Computed values

* In2SiGeO7 [P21]: optB88-vdW (remark: doubtful: it includes the strain energy of another functional's geometry) energy of mixing from In2Si2O7 and In2Ge2O7 in the P21/c structure 5.809 meV/atom